Mn3FeSi4 (R3), dilute Ga solute
functional: r2SCAN
E_sol(Ga): 0.39 eV
solution energy of Ga at the solubility limit: 0.44 eV
relaxation volume of the Ga solute: 4.3 Å^3
change in heat of solution ΔH_sol on going from the elemental reference to saturation: 0.05 eV

PdIn7Se20 (P1)
functional: r2SCAN+rVV10
ΔE_f: -0.38 eV/atom